crystal	case	theory	remark	initial-state O 1s binding-energy shift (relative to its element's mean in the defect-free film) [eV]	initial-state O 1s binding-energy shift (relative to the same atom without the defect) [eV]
low-density amorphous InGaZnO4 (5.24 g/cm³)	O atom (bonded to 2 Ga and 1 Zn; 2.87 Å from the defect) at an O vacancy holding one H (charge -1; as H on metal; the missing O was bonded to 1 Ga and 2 Zn; nearest metals Zn at 1.3 Å, Zn at 1.6 Å, Ga at 1.7 Å, In at 3.1 Å and Zn at 3.5 Å)	r2SCAN	not checked against measurements; a learned potential made the glass; metals trap two of the electrons, and in HSE06 such forms are almost never as stable as charge +1; without the cell's charged background, about 0.2 eV higher per unit of positive charge; with the core hole its sign may differ	-0.14	-0.04